DFT results

Compound  Space group  System  observed  Functional  Result
hexagonal NaK₂Sb  #194  -  -  HSE06  calculated least direct gap 0.95 eV
L10 NiZn  P4/mmm  -  -  PBE  net magnetic moment 0.00 μB per atom
monoclinic indium antimonate  #14  (011) surface  -  HSE06, with the vacuum from r2SCAN+rVV10  ionisation energy by HSE06 8.91 eV; electron affinity by HSE06 at the most stable face 6.46 eV
tetragonal Pt₂NdGe₂  #129  -  -  r2SCAN  formation energy -1.00 eV per atom
K2PbP4O12  I-4  -  -  r2SCAN  formation energy -2.34 eV per atom
tetragonal CdHgPb₂F₈  #123  -  -  r2SCAN  net magnetic moment 0.00 μB per atom
tetragonal CdK₂O₂  #139  -  -  r2SCAN  calculated band gap 2.12 eV
monoclinic RhB₃S₃  #8  (010) surface  -  r2SCAN  ionization potential 5.15 eV
rock salt lanthanum monoselenide  -  -  formation enthalpy = -398.5 kJ/mol, or -2.065 eV/atom (298.15 K, derived from measured atomisation enthalpy, Knudsen effusion mass spectrometry)  r2SCAN+rVV10  formation energy -2.27 eV per atom
rhombohedral ThAl₂CaO₆  #155  -  -  r2SCAN  density 6.71 g/cm³; cohesive energy 6.78 eV/atom
rhombohedral ordered AgI₀.₅Cl₀.₅  #166  -  -  r2SCAN+rVV10  volume 24.3 Å³ per atom
tetragonal Pt₂Sr₂BBr₂  #139  -  -  r2SCAN  density 7.28 g/cm³; energy above competing phases 70 meV/atom; cohesive energy 4.84 eV/atom; states at Fermi level 0.18 per eV per atom
monoclinic La₂CO₂  #12  -  -  r2SCAN+rVV10  volume 16.6 Å³ per atom
C in Al5Ga31N36  -  -  -  VASP (PBE+U)  level above the valence edge 0.9509 eV; luminescence energy 2.22 eV; radiative electron capture coefficient 0.433 10⁻¹³ cm³/s
rhombohedral PtMgF₆  #148  -  -  r2SCAN  volume 12.2 Å³ per atom
cubic Ir₃Th  #221  -  -  PBE  volume 17.9 Å³ per atom